| crystal | symmetry | method | result |
|---|---|---|---|
| La2GeSi3 | Pmm2 | DFT (r2SCAN) | Bader volume averaged over La sites 22.8 Å3; Bader volume averaged over Ge sites 23.7 Å3; Bader volume averaged over Si sites 21.7 Å3 |
| rhombohedral CuAg<sub>7</sub> | R-3m, rhombohedral | DFT (r2SCAN) | Bader volume averaged over Cu sites 13.4 Å3; Bader volume averaged over Ag sites 17.1 Å3 |
| orthorhombic platinum dialuminide | Pnma, orthorhombic | DFT (r2SCAN) | Bader volume averaged over Pt sites 33.2 Å3; Bader volume averaged over Al sites 6.6 Å3 |
| tetragonal La<sub>2</sub>CoPt<sub>3</sub>As<sub>4</sub> | P-4m2, tetragonal | DFT (r2SCAN) | Bader volume averaged over La sites 21.1 Å3; Bader volume averaged over Co sites 14.3 Å3; Bader volume averaged over Pt sites 21.5 Å3; Bader volume averaged over As sites 18.0 Å3 |
| tetragonal Au<sub>2</sub>MnAl | P4/mmm, tetragonal | DFT (r2SCAN) | Bader volume averaged over Au sites 22.8 Å3; Bader volume averaged over Mn sites 11.0 Å3; Bader volume averaged over Al sites 7.8 Å3 |
| orthorhombic LaMg<sub>5</sub> | Cmmm, orthorhombic | DFT (r2SCAN) | Bader volume averaged over La sites 31.8 Å3; Bader volume averaged over Mg sites 24.6 Å3 |
| Ca5AuIn4 | P4/mmm | DFT (r2SCAN) | Bader volume averaged over Ca sites 15.2 Å3; Bader volume averaged over Au sites 36.5 Å3; Bader volume averaged over In sites 40.0 Å3 |
| orthorhombic MnAg<sub>2</sub>Zn<sub>4</sub> | Cmmm, orthorhombic | DFT (r2SCAN) | Bader volume averaged over Mn sites 13.2 Å3; Bader volume averaged over Ag sites 18.3 Å3; Bader volume averaged over Zn sites 14.3 Å3 |
| TaZn2 | P63/mmc | DFT (r2SCAN) | Bader volume averaged over Ta sites 17.1 Å3; Bader volume averaged over Zn sites 13.3 Å3 |
| hexagonal Zr<sub>6</sub>CoAl<sub>2</sub> | P-62m, hexagonal | DFT (r2SCAN) | Bader volume averaged over Zr sites 18.4 Å3; Bader volume averaged over Co sites 21.3 Å3; Bader volume averaged over Al sites 24.9 Å3 |
| NbPd6Ag | P4/mmm | DFT (r2SCAN) | Bader volume averaged over Nb sites 12.4 Å3; Bader volume averaged over Pd sites 15.9 Å3; Bader volume averaged over Ag sites 15.5 Å3 |
| orthorhombic LiSrLa<sub>3</sub>MnO<sub>8</sub> | Amm2, orthorhombic | r2SCAN+U | Bader volume averaged over Li sites 2.7 Å3; Bader volume averaged over Sr sites 15.8 Å3; Bader volume averaged over La sites 17.9 Å3; Bader volume averaged over Mn sites 6.4 Å3; Bader volume averaged over O sites 13.0 Å3 |
| monoclinic CsK<sub>2</sub>MnCl<sub>8</sub> | P2/m, monoclinic | r2SCAN+U+rVV10 | Bader volume averaged over Cs sites 37.1 Å3; Bader volume averaged over K sites 19.5 Å3; Bader volume averaged over Mn sites 8.3 Å3; Bader volume averaged over Cl sites 29.2 Å3 |
| monoclinic Mn<sub>2</sub>HfTe<sub>4</sub> | C2/m, monoclinic | r2SCAN+rVV10 | Bader volume averaged over Mn sites 13.8 Å3; Bader volume averaged over Hf sites 15.0 Å3; Bader volume averaged over Te sites 36.4 Å3 |
| tetragonal YPtCuGa<sub>2</sub> | P4/nmm, tetragonal | DFT (r2SCAN) | Bader volume averaged over Y sites 15.7 Å3; Bader volume averaged over Pt sites 25.9 Å3; Bader volume averaged over Cu sites 16.3 Å3; Bader volume averaged over Ga sites 15.5 Å3 |
| tetragonal Ba<sub>3</sub>SrIn<sub>4</sub> | P4/mmm, tetragonal | DFT (r2SCAN) | Bader volume averaged over Ba sites 31.5 Å3; Bader volume averaged over Sr sites 22.1 Å3; Bader volume averaged over In sites 46.6 Å3 |
| hexagonal Gd<sub>2</sub>RhAl<sub>3</sub> | P6<sub>3</sub>/mmc, hexagonal | DFT (r2SCAN) | Bader volume averaged over Gd sites 18.6 Å3; Bader volume averaged over Rh sites 30.1 Å3; Bader volume averaged over Al sites 16.4 Å3 |
| monoclinic Cu<sub>5</sub>Zn<sub>2</sub>Ga<sub>2</sub> | C2/m, monoclinic | DFT (r2SCAN) | Bader volume averaged over Cu sites 12.7 Å3; Bader volume averaged over Zn sites 13.3 Å3; Bader volume averaged over Ga sites 14.3 Å3 |
| Ho4Ni2InGe4 | C2/m | DFT (r2SCAN) | Bader volume averaged over Ho sites 16.6 Å3; Bader volume averaged over Ni sites 15.3 Å3; Bader volume averaged over In sites 27.1 Å3; Bader volume averaged over Ge sites 22.3 Å3 |
| ScF3 | Pm-3m | DFT (r2SCAN) | Bader volume averaged over Sc sites 8.2 Å3; Bader volume averaged over F sites 16.8 Å3 |
| orthorhombic Hf<sub>6</sub>CuC<sub>4</sub> | Cmcm, orthorhombic | DFT (r2SCAN) | Bader volume averaged over Hf sites 13.1 Å3; Bader volume averaged over Cu sites 21.8 Å3; Bader volume averaged over C sites 14.2 Å3 |
| RaPtO3 | P63mc | DFT (r2SCAN) | Bader volume averaged over Ra sites 28.1 Å3; Bader volume averaged over Pt sites 13.0 Å3; Bader volume averaged over O sites 13.6 Å3 |
| monoclinic CsIn<sub>5</sub>Br<sub>6</sub> | C2/m, monoclinic | r2SCAN+rVV10 | Bader volume averaged over Cs sites 39.3 Å3; Bader volume averaged over In sites 31.6 Å3; Bader volume averaged over Br sites 39.1 Å3 |
| tetragonal Ba<sub>2</sub>MgAu<sub>3</sub>Sb<sub>4</sub> | P-4m2, tetragonal | r2SCAN+rVV10 | Bader volume averaged over Ba sites 27.5 Å3; Bader volume averaged over Mg sites 7.5 Å3; Bader volume averaged over Au sites 27.1 Å3; Bader volume averaged over Sb sites 31.3 Å3 |
| rhombohedral Tl<sub>2</sub>MnSnF<sub>6</sub> | R-3, rhombohedral | r2SCAN+U | Bader volume averaged over Tl sites 28.3 Å3; Bader volume averaged over Mn sites 9.8 Å3; Bader volume averaged over Sn sites 18.5 Å3; Bader volume averaged over F sites 14.9 Å3 |
| rhombohedral K<sub>5</sub>HF<sub>4</sub> | R-3m, rhombohedral | DFT (r2SCAN) | Bader volume averaged over K sites 20.3 Å3; Bader volume averaged over H sites 18.9 Å3; Bader volume averaged over F sites 18.3 Å3 |
| orthorhombic Mg<sub>2</sub>Cu<sub>5</sub>Zn<sub>5</sub> | Pmmm, orthorhombic | DFT (r2SCAN) | Bader volume averaged over Mg sites 6.9 Å3; Bader volume averaged over Cu sites 16.2 Å3; Bader volume averaged over Zn sites 15.8 Å3 |
| monoclinic C<sub>8</sub>H<sub>10</sub>O<sub>5</sub> | P2<sub>1</sub>, monoclinic | r2SCAN+rVV10 | Bader volume averaged over C sites 8.1 Å3; Bader volume averaged over H sites 4.9 Å3; Bader volume averaged over O sites 15.2 Å3 |
| orthorhombic Ca<sub>2</sub>Ga<sub>5</sub>Sn | Cmcm, orthorhombic | DFT (r2SCAN) | Bader volume averaged over Ca sites 15.0 Å3; Bader volume averaged over Ga sites 22.2 Å3; Bader volume averaged over Sn sites 35.6 Å3 |
| chalcopyrite silver aluminum telluride | - | r2SCAN+rVV10 | Bader volume averaged over Ag sites 25.0 Å3; Bader volume averaged over Al sites 8.5 Å3; Bader volume averaged over Te sites 43.8 Å3 |
| rhombohedral Ra<sub>3</sub>Mo<sub>2</sub>O<sub>6</sub>N<sub>2</sub> | R-3m, rhombohedral | DFT (r2SCAN) | Bader volume averaged over Ra sites 27.0 Å3; Bader volume averaged over Mo sites 11.5 Å3; Bader volume averaged over O sites 15.5 Å3; Bader volume averaged over N sites 19.6 Å3 |
| monoclinic CsRbZrO<sub>3</sub> | C2/c, monoclinic | DFT (r2SCAN) | Bader volume averaged over Cs sites 36.6 Å3; Bader volume averaged over Rb sites 24.8 Å3; Bader volume averaged over Zr sites 11.8 Å3; Bader volume averaged over O sites 18.5 Å3 |